Simulation summary

AlN (space group P6₃mc, #186), struck N lattice atom, wurtzite, PKA bonded to 4 Al, 192-atom supercell at 0 K, recoil direction [-0.79 -0.21 1 -0.34], 40° from the direction to a bonded neighbor, impact parameter 1.2 Å with the Al atom 1.5 Å ahead, single trajectory at a PKA energy of 29.7 eV by r2SCAN molecular dynamics => number of surviving Al vacancies 0.00, number of surviving N vacancies 1, total number of atoms left in interstitial, off-lattice or antisite positions 2, number of atoms relocated to another lattice site of their own species 1, final PKA displacement 2.8 Å
Al₂O₃, struck O lattice atom, corundum, PKA CN = 4 (Al), N = 190 atoms, T = 0 K, impulse ~3° off [101̄0] and 39° off a PKA→ligand vector, impact parameter b = 0.2 Å for the O atom 2.9 Å ahead, one MD run with E_PKA = 56.3 eV by r2SCAN molecular dynamics => number of surviving Al vacancies 0.00, number of surviving O vacancies 1, total number of atoms left in interstitial, off-lattice or antisite positions 2, number of atoms relocated to another lattice site of their own species 0.00, final PKA displacement 4.6 Å